Calculated properties

## monoclinic hafnia [P21/c], substitutional tungsten impurity at the hafnium site (WHf), BTE-RTA, T = 300 K, q = +2, n_def = 1e20 cm⁻³, carrier-phonon scattering not included
PBEsol (partly with r2SCAN force constants) + T-matrix and Boltzmann transport results
remark: the same calculation in r2SCAN missed its lab check on dopants that give free carriers; the defect's scattering is probably a little low; the change in the bonds probably reaches beyond the atoms calculated; the host's anharmonic force constants fit less well than usual
vibrational frequency below which modes carry 50% of the phonon heat flux: 2.2 THz
Λ_ph at 50% cumulative κ_ph: 43 nm

## diamond cubic silicon [Fd-3m], erbium at a substitutional site (ErSi), charge state +1, off-center Er, free-carrier scattering neglected, defect concentration 1×10²⁰ cm⁻³, 300 K, RTA
r2SCAN + T-matrix and Boltzmann transport results
remark: this method missed its lab check on dopants that give free carriers; rough, as its electronic state depends on the k-points; sensitive to a small gap between the defect's levels
vibrational frequency below which modes carry 50% of the phonon heat flux: 2.7 THz
Λ_ph at 50% cumulative κ_ph: 80 nm

## 4H-silicon carbide [P63mc], substitutional ruthenium impurity at the carbon site (RuC), 4H polytype, quasi-cubic C site, charge q = 0, defect density 1 × 10²⁰ cm⁻³, T = 300 K, within the RTA
PBEsol (partly with r2SCAN force constants) + T-matrix and Boltzmann transport results
remark: the same calculation in r2SCAN missed its lab check; from a small supercell, whose images affect the defect strongly
vibrational frequency below which modes carry 50% of the phonon heat flux: 4.9 THz
Λ_ph at 50% cumulative κ_ph: 230 nm

## zinc-blende BP [F-43m], interstitial Li, charge +1, no free-carrier scattering, 1e20 defects/cm³, 300 K, relaxation-time approximation
r2SCAN + T-matrix and Boltzmann transport results
remark: this method missed its lab check on dopants that give free carriers
vibrational frequency below which modes carry 50% of the phonon heat flux: 4.8 THz
Λ_ph at 50% cumulative κ_ph: 720 nm